{"compound": "[Pt(H2O)4]^2+ + C2H3N3 <=> [Pt(C2H3N3)(H2O)3]^2+ + H2O (aqueous)", "system": "ligand, in any protonation state: 1,2,4-triazole", "method": "r2SCAN-D4/SMD//B3LYP-D4 with no outer waters", "remark": "the same calculation in ωB97M-V/SMD missed its lab check; the method's mean absolute error on like measurements is 8.8 log units", "log10 of the association constant at 25 °C": 13.4}